Simulation summary

GGA-PBEsol gives the (11$\bar{2}$0) surface plane of RuPdSi$_{4}$ (ruthenium palladium silicide) [#166] (slab thickness = 4.0 Å) a specific surface energy of 1.28 J m-2.